Compound & Symmetry & Case & Functional & Remark & Result \\
\hline
rhombohedral Pd3 S2 & R32 & (10$\bar{1}$1) facet & the study of adsorption in HSE06 (starting from r2SCAN's structures) & - & adsorption energy of H by HSE06 -0.22 eV; adsorption energy of S by HSE06 0.224 eV; adsorption energy of H less that of S by HSE06 -0.44 eV \\
cubic N1 Rh2 Zr4 & Fd$\bar{3}$m & (110) facet & the study of adsorption in HSE06 (starting from r2SCAN's structures) & - & adsorption energy of H by HSE06 -1.125 eV \\
InTi3N2 & P63/mmc & (10-10) surface & the study of adsorption in HSE06 (starting from r2SCAN's structures) & - & adsorption energy of H by HSE06 -0.55 eV; adsorption energy of OH by HSE06 -1.493 eV; adsorption energy of H less that of OH by HSE06 0.94 eV \\
Pb3SnTe4 & P4/mmm & (110) surface & the study of adsorption in HSE06 (starting from r2SCAN+rVV10's structures) & at this coverage & adsorption energy of H by HSE06 0.96 eV \\